Calculated properties

DFT-HSE06 run on quartz (SiO2) in #154, Mg incorporated on the Si sublattice, charge -1, spin 1/2, about C1 symmetry, nucleus: Si with 4 O at 1.57 to 1.64 Å, 3.99 Å from the atom with the most spin (remark: HSE06, which gave the structure, may spread the hole too far) finished: net spin within the atom's Voronoi cell = 0.000 electrons, integrated s spin density inside the atomic PAW sphere = -0.001 electrons, site-projected net spin of p character (PAW sphere) = -0.001 electrons, integrated d spin density inside the atomic PAW sphere = 0.002 electrons
ωB97M-V//ωB97X-D3(BJ) run on gas-phase dissociation SiCl2(OiPr)⁺ → SiCl(OiPr)⁺ + Cl (remark: not checked against measurements) finished: D(0 K) = 4.55 eV
r2SCAN+rVV10 run on a shorted capacitor of wurtzite GaN (0001) between NiAl(110) electrodes, 8 cation planes thick, CsCl-type NiAl strained to fit the film, abrupt single-domain model, at the interface that the polarization points toward (remark: not checked against measurements) finished: height of the first electrode layer above the film's outermost cations = 2.37 Å, interface-plane rumpling on the electrode side = 0.24 Å, Bader charge per unit area of the electrode half nearer the interface = -0.98 e/nm², mean Bader charge on the outermost nitrogen atoms of the film = -1.58 e, z(outermost N) − z(outermost cations) in the film (z pointing outward) = -0.67 Å
HSE06 on r2SCAN+rVV10 geometries run on slab model of the tetragonal ZrO2 (110) surface (P42/nmc, free-standing, 2 cation layers), orientation given for a 3.6 × 3.6 × 5.2 Å bulk cell, each surface carrying 2 adsorbed H2O per 26 Å² (remark: not checked against measurements; sensitive to the arrangement of H; the k-mesh can miss a band edge) finished: ionisation energy (mean of both faces) = 6.53 eV, electron affinity E_vac − EC (avg. of both sides) = 0.79 eV, computed bandgap energy (counting any surface states) = 5.74 eV
DFT-r2SCAN run on H_i defect in amorphous In-Ga-Zn oxide, cation ratio In:Ga:Zn = 2:3:1, charge state +1, OH group bound to Ga (1.86 Å) and In (2.11 Å) through O, H···O distance to the next O 1.49 Å (remark: a learned potential made the glass; this method's wavenumbers just missed their lab check) finished: O-H stretching frequency in the harmonic approximation = 2564 1/cm, bond length d(O-H) = 1.023 Å, net Bader charge of H = 0.63 e
transition-state theory on rev-vdW-DF2//r2SCAN+rVV10 run on a-MoO3 surface (4.1 OH nm⁻²) representing the native oxide of molybdenum, bis(tert-butylimido)bis(dimethylamido)molybdenum adsorbed, 1.46 nm² surface unit cell, gas-phase pressure of 10 Pa (remark: not checked against measurements; an electron probably moves on adsorption; one patch of a glass that a learned potential made; the adsorbed molecule is an ion) finished: log₁₀ of the equilibrium fractional surface coverage of the undissociated molecule at 250 °C, reactions excluded = -4.9
DFT-r2SCAN run on cubic SiC in #216, interstitial Cu at the (110) antiphase boundary, laterally displaced from the ideal structure, net charge +1 e (e > 0) (remark: not checked against measurements; the reference site may not be converged) finished: E_seg at the most favorable fault site, negative for attraction to the fault = 0.068 eV, E_seg at the most stable site near the fault, negative for binding = -0.030 eV
r2SCAN + T-matrix and Boltzmann transport run on rhombohedral ZnInGaO4 (zinc indium gallium oxide) in #160, Ge incorporated on the Zn sublattice, ordered approximant, 1e20 defects/cc, each with charge +2, excl. free-carrier scattering, directional avg. (remark: this method missed its lab check on dopants that give free carriers; the defect's scattering is probably a little low; the real, disordered material conducts heat much less well) finished: κL at 200 K = 33.8 W/(m K), κL at 400 K = 15.2 W/(m K), κL at 600 K = 9.93 W/(m K)
r2SCAN on HSE06 geometries run on alpha-Al2O3 in #167, vacancy–F complex (V(O)–F(O)), charge 0, spin 1/2, about C1 symmetry, nucleus: F with 3 Al at 1.77 to 2.07 Å, part of the defect, 2.53 Å from the atom with the most spin (remark: in a test radical the isotropic part was over 25% off the all-electron value) finished: isotropic part of the fluorine-19 hyperfine coupling = 1170 MHz, ¹⁹F dipolar hyperfine coupling T (A∥ = A_iso + 2T) = 77.8 MHz
ωB97M-V/C-PCM//B3LYP-D4 run on the aqueous cleavage of the P-O bond of PO(OH)2-OSi(OH)3 (a cluster model of phosphosilicate glass) by HF, 3 further explicit waters, etchant at 1 mol/L, associative path (remark: this method missed its lab check) finished: Gibbs energy of activation at 25 °C taken as the largest increase from the reactants or any preceding minimum = 107.0 kJ/mol, log10(k_Eyring/s⁻¹) per bond at 25 °C with 1 mol/L etchant = -6.0
CCSD(T)//ωB97X-D3(BJ) run on electron attachment to an isolated Co(SiH3)(CO)2 molecule with dissociation into neutral Co(CO)2 and the SiH3⁻ anion (remark: not checked against measurements; a ground state's spin is unsure) finished: thermochemical threshold at 0 K = 0.33 eV
r2SCAN+rVV10 run on Sc-doped layered hexagonal GaN (33.3% of cation sites, layers held flat), Ga32Sc16N48 SQS supercell, one configuration, coherent with wurtzite (0001) at -3% biaxial strain (remark: not checked against measurements) finished: ΔE relative to the wurtzite film = 505.1 meV per formula unit